With r²SCAN+rVV10, we obtain for tetragonal NbCs2OBr5 (space group I4mm) a net magnetic moment of 0.00 μB per atom.
With r²SCAN+rVV10, we obtain for trigonal CrLi2Cl6 (space group P-31m) a net magnetic moment of 0.22 μB per atom.
With hybrid DFT (HSE06), we obtain for trigonal PbTa2O6 (lead metatantalate) (space group P-31m) a formation energy of -2.59 eV per atom.
Calculations on rhombohedral MgIn2Se4 (magnesium indium selenide) (space group R-3m) with r²SCAN+rVV10 yield a net magnetic moment of 0.00 μB per atom.
With hybrid DFT (HSE06), we obtain for LiInTiS4 (space group Imma) a calculated least direct gap of 1.51 eV.
With AMSET without the carriers' screening of phonons (r²SCAN's bands fitted to HSE06's, with spin-orbit coupling), we obtain for rhombohedral Bi2GeTe4 (space group R-3m) (temperature: 600, bands: hse06, carriers: holes, doping: 19) a share of polar phonons in the pure crystal's scattering of holes at 600 K of 85 %, a rate at which polar phonons scatter holes in the pure crystal at 600 K of 105.8 per ps, a conductivity with 10¹⁹ holes per cm³ at 600 K by AMSET of 115 S/cm and a Seebeck coefficient with 10¹⁹ holes per cm³ at 600 K by AMSET of 217 μV/K.
Calculations on orthorhombic AgLi3Se2 (space group Ibam) with DFT (r2SCAN) yield a mean electron effective mass of 0.42 electron masses.
With r²SCAN, for the best-conducting or the mean polarisation, we obtain for tetragonal Sn2PtNiMg2 (space group P-4m2) an energy of the lowest plasmon for the best-conducting or the mean polarisation of 14.73 eV.